First-principles data

Calculations on a vacancy of O next to a vacancy of O in HfSiO4 in I41/amd (charge 0, atom: Hf with 6 O at 2.10 to 2.30 Å, 2.2 Å from the defect) with r2SCAN ΔSCF (remark: such values missed their lab check, which had only other elements; the frozen core may make Hf's shifts 10 to 20% too large) yield a Hf 4f core-level binding energy shift from the defect-free crystal of -1.13 eV, an initial-state term of ΔE_B(Hf 4f) (defective minus perfect crystal) of -0.49 eV and a final-state contribution to the Hf 4f core-level shift relative to the perfect crystal of -0.64 eV.
Calculations on a complex of a Si-for-Hf substitution and a H interstitial in monoclinic HfO2 (charge +1, atom: Hf with 7 O at 2.02 to 2.47 Å, 3.1 Å from the defect) with HSE06 ΔSCF on r2SCAN geometries (remark: such values missed their lab check, which had only other elements; the frozen core may make Hf's shifts 10 to 20% too large) yield a Hf 4f core-level binding energy shift from the defect-free crystal of 0.66 eV.